Simulation summary

## B2CoRu [P21/m, No. 11]
PBEsol results
average of the 7 shortest interatomic distances from the Ru site: 2.212 Å